Q: What does PET-OMAD-S (machine-learned potential) give for Hf4N3 [C2/m] ((001) plane strained biaxially by -3%, remaining dimensions unchanged)?
A: The strain energy is 39.14 meV/atom and the ⟨σ∥⟩ (tension positive) is -17.50 GPa.